{"compound": "AlB2-type ZrB2", "method": "PET-OMat-S (machine-learned potential)", "ΔEf [eV/atom]": -0.99, "experimental value": "formation enthalpy = -320.6 kJ/mol (298 K)"}
{"compound": "Ru4SiGe", "space_group": "Pmc21, No. 26", "system": "(1,1) superlattice", "method": "HSE", "remark": "doubtful: it includes the strain energy of another functional's geometry", "ΔEf [eV/atom]": -0.35}
{"compound": "Pt2Ge2TeSe", "space_group": "P21, No. 4", "system": "(4,4) superlattice", "method": "GLLB-SC", "remark": "doubtful", "conduction-band effective mass [m₀]": 0.21}
{"compound": "Au2Cu", "space_group": "Cmcm", "method": "GGA-PBEsol", "ΔEf [eV/atom]": -0.03}
{"compound": "MnCuCo4Sn2", "space_group": "P4/mmm, No. 123", "system": "(1,1) superlattice", "method": "GGA-PBEsol", "remark": "doubtful", "length of lattice vector c [Å]": 6.775}
{"compound": "CrV2C", "space_group": "Cmcm, No. 63", "method": "r²SCAN", "ΔEf [eV/atom]": -0.18}
{"compound": "Zn2GaMg", "space_group": "C2/m", "method": "r²SCAN", "density [g cm⁻³]": 5.642, "average nearest-neighbour interatomic distance [Å]": 2.760, "unit cell dimension a [Å]": 9.158, "b lattice parameter [Å]": 2.986, "length of lattice vector c [Å]": 4.900, "lattice angle β of the conventional cell [degrees]": 99.04}
{"compound": "La2FeRuAl6", "space_group": "P4/mmm, No. 123", "system": "(1,1) superlattice", "method": "GGA-PBEsol", "ΔEf [eV/atom]": -0.45}
{"compound": "Ca2Ga4SnGe", "space_group": "Cmmm", "method": "HSEsol", "D(E) averaged from about 0.4 eV below to about 0.4 eV above EF [states/eV per atom]": 0.342}
{"compound": "PdNi2", "space_group": "P-3m1, No. 164", "method": "MACE-MPA-0 (machine-learned potential)", "ΔEf [eV/atom]": 0.08}
{"compound": "Ti2W2C3", "space_group": "C2/m, No. 12", "method": "PET-MAD-S 1.6 (machine-learned potential)", "bulk elastic modulus [GPa]": 240}
{"compound": "Sn3Pb3SeSTe4", "space_group": "Pm", "system": "1 + 1 superlattice", "method": "PET-OMat-S (machine-learned potential)", "ΔEf [eV/atom]": -0.39}